First-principles data

[MACE-MPA-0 (machine-learned potential)] Na2ScRuO6 (space group No. 225): lowest optical phonon frequency at Γ (imaginary shown as negative) = -103.1 cm^-1
[hybrid DFT (HSE06)] Ca3CuN2O (space group No. 123): lowest optical phonon frequency at Γ (imaginary shown as negative) = 136.0 cm^-1
[PET-MAD-S 1.6 (machine-learned potential)] NbZn2In (space group P4/mmm): lowest optical phonon frequency at Γ (imaginary shown as negative) = 119.0 cm^-1
[MACE-MPA-0 (machine-learned potential)] LiBa4TaNb2O12 (space group I4/mmm): lowest optical phonon frequency at Γ (imaginary shown as negative) = -167.4 cm^-1
[MACE-MPA-0 (machine-learned potential)] SrMnNiAs2 (space group No. 119) (remark: doubtful: it relaxed to a cell whose proportions differ from the given one's by over 8%): lowest optical phonon frequency at Γ (imaginary shown as negative) = 82.37 cm^-1
[PET-OMat-S (machine-learned potential)] Al5N2P2Bi (space group No. 119): lowest optical phonon frequency at Γ (imaginary shown as negative) = 43.98 cm^-1
[MACE-MPA-0 (machine-learned potential)] Ti3VCo4 (space group P4/mmm): lowest optical phonon frequency at Γ (imaginary shown as negative) = 76.80 cm^-1
[DFT-PBEsol] double perovskite Ba2MgUO6, +3% (111) biaxial strain, out-of-plane dimension fixed: lowest optical phonon frequency at Γ (imaginary shown as negative) = -79.16 cm^-1, mean electronic dielectric constant ε∞ = 4.349, n∞ (orientational average) = 2.086, birefringence (ne − no) = -0.007
[PET-OMat-S (machine-learned potential)] La6CoSn2 (space group No. 189): lowest optical phonon frequency at Γ (imaginary shown as negative) = 36.63 cm^-1
[HISS] EuMgAl3 (space group I-4m2): lowest optical phonon frequency at Γ (imaginary shown as negative) = 103.9 cm^-1
[PET-OMAD-S (machine-learned potential)] La3Rh4Sn4 (space group No. 71) (remark: doubtful: it relaxed to a cell whose proportions differ from the given one's by over 8%): lowest optical phonon frequency at Γ (imaginary shown as negative) = -37.73 cm^-1
[r²SCAN+D4] C18H4F4N4Te4 (space group P-1): lowest optical phonon frequency at Γ (imaginary shown as negative) = 24.67 cm^-1
[EAM (force field)] Ni4Al (space group No. 87): lowest optical phonon frequency at Γ (imaginary shown as negative) = 162.7 cm^-1
[PET-OMat-S (machine-learned potential)] antiperovskite La3InN, +4.5% (001) biaxial strain, out-of-plane dimension fixed: lowest optical phonon frequency at Γ (imaginary shown as negative) = 65.65 cm^-1
[DFT-PBEsol] NbRu5C4 (space group No. 123): lowest optical phonon frequency at Γ (imaginary shown as negative) = -172.8 cm^-1
[DFT-PBEsol] KB2AsO6 (space group R-3): lowest optical phonon frequency at Γ (imaginary shown as negative) = 118.5 cm^-1, mean electronic dielectric constant ε∞ = 3.040, n∞ (orientational average) = 1.744, birefringence (ne − no) = -0.245